DFT results

At the RPA@PBEsol level, CoCuAs in No. 216 (remark: doubtful: it includes the strain energy of another functional's geometry) shows a ΔE_f of 0.08 eV/atom. At the r2SCAN level, Cu6InSn in No. 187 (-0.75% isotropic strain within the (0001) plane) shows an average volume per atom of 13.9 A^3/atom. According to PBEsol, FeCo8 in No. 139 (-1% uniaxial strain parallel to [100]) has an average volume per atom of 10.4 A^3/atom. At the PET-OMAD-S (machine-learned potential) level, NiTaNb2W4 in No. 12 (-3% isotropic strain within the (001) plane) shows an elastic strain energy of 32.40 meV/atom and a half-trace of the in-plane stress tensor (compression negative) of -11.26 GPa. At the HSE06 level, K2AcBiS4 in No. 10 (remark: doubtful) shows a conduction-band effective mass of 0.41 m_e. According to r2SCAN, Ni3S in No. 12 (pressurized to 10 GPa) has an average volume per atom of 11.1 A^3/atom. At the MACE-MPA-0 (machine-learned potential) level, InNi4 in No. 71 (remark: doubtful: it relaxed to a cell whose proportions differ from the given one's by over 8%; without LO-TO splitting) shows a highest-frequency Γ mode without LO–TO splitting of 227 cm⁻¹. According to rev-vdW-DF2, PtC in R-3m has an average volume per atom of 12.1 A^3/atom. At the PBEsol level, La3NdTe4Cl4 in No. 42 shows a maximum local spin moment of 3.020 Bohr magnetons. According to PBEsol, LiEuBi in No. 194 (using the LiBaBi cell parameters) has a net magnetization of 2.33 Bohr magnetons per atom. According to r2SCAN, Re3Co in No. 194 has an average volume per atom of 13.5 A^3/atom. According to CHGNet 0.3.0 (machine-learned potential), Ca3CdNb2O9 in No. 164 has an average volume per atom of 14.4 A^3/atom.